orthorhombic ordered In0.6Al0.4P0.4As0.6 [Imm2, orthorhombic]
functional: PET-MAD-S 1.6+D3(BJ) (machine-learned potential)
arithmetic mean of the Voigt and Reuss shear moduli: 32.95 GPa
E_VRH: 84.79 GPa
ν (Hill average): 0.287
HV (empirical estimate): 4.975 GPa
aggregate compressional wave velocity VP: 4.889 km s⁻¹
transverse sound velocity vt of the polycrystalline aggregate: 2.674 km s⁻¹

monoclinic ordered PbZnS0.5Te1.5 [C2/m, monoclinic]
functional: MACE-MPA-0 (machine-learned potential)
arithmetic mean of the Voigt and Reuss shear moduli: 9.91 GPa
E_VRH: 24.58 GPa
ν (Hill average): 0.240
aggregate compressional wave velocity VP: 2.159 km s⁻¹
transverse sound velocity vt of the polycrystalline aggregate: 1.262 km s⁻¹
ΘD (elastic): 131.2 K

tetragonal Pd5Ag2Se [I4mm, tetragonal], with the lattice vectors of Pd5Ag2Te
functional: PET-OMat-S (machine-learned potential)
arithmetic mean of the Voigt and Reuss shear moduli: 19.80 GPa
E_VRH: 55.54 GPa
c11: 98.64 GPa
c12: 89.73 GPa
c13: 87.17 GPa
c33: 144.1 GPa

tetragonal Ca2MgAsN [P4/mmm, tetragonal]
functional: HSE06
arithmetic mean of the Voigt and Reuss shear moduli: 61.84 GPa
E_VRH: 144.7 GPa
c11: 155.9 GPa
c12: 18.84 GPa
c13: 36.23 GPa
c33: 165.1 GPa